Computed values

At the r2SCAN level, the (11-20) surface of BaSrPtSi (space group R3m) (4.3 Å film) shows a density of states within about 0.2 eV of the Fermi level of 0.874 states/eV per atom.